Simulation summary

Task: estimate the DFT-HSE06 result for O substituting for N in Zr$_4$PN$_2$ (Cmcm, #63) (substituted fraction x = 1/8).
Answer: density of states within about 0.4 eV of the Fermi level 0.372 states/eV per atom

Task: estimate the HSE12s result for Ti substituting for Zr in InZr$_3$Hf$_3$ (P6$_3$/m, #176) (substituted fraction x = 1/12).
Answer: density of states within about 0.4 eV of the Fermi level 0.753 states/eV per atom

Q: What does DFT-PBEsol give for the CsClF$_6$ (11$\bar{2}$0) surface (R$\bar{3}$m, #166) (slab thickness = 8.6 Å)?
A: The surface energy is 0.10 J/m².

Task: estimate the r2SCAN+SOC result for the (11-20) surface of La2GaAl2Ge (P-6m2) (4.3 Å film).
Answer: density of states within about 0.2 eV of the Fermi level 0.829 states/eV per atom